Calculated properties

r²SCAN predicts that Sr2Ti2As2OF2 (I4/mmm, #139) has a shear modulus of 49 GPa and a Young's modulus of 122 GPa.
r²SCAN gives Mn4Al4Ge (P4/nmm) a formation energy of -0.28 eV per atom.
r²SCAN gives BaSc3InN2 (P4/nmm, #129) a bulk modulus of 55 GPa.
r²SCAN gives Sr8NiFe6RhO24 (P4/mmm, #123) a shear modulus of 93 GPa and a Young's modulus of 233 GPa.